Calculated properties

We ran r2SCAN meta-GGA on Ni3AlO6 [R3] and found that its enthalpy of formation is -1.59 eV atom⁻¹.